Simulation summary

## GaSb
DFT (PBE) results
bulk modulus: 45 GPa
experiment: bulk modulus 56.1 GPa (4-coordinated)